1. SnCuAsS4 (Imma, no. 74), neutral S vacancy (2-fold site), 28-atom supercell: r2SCAN meta-GGA theoretical energy separation between the highest filled and lowest empty states 0.117 eV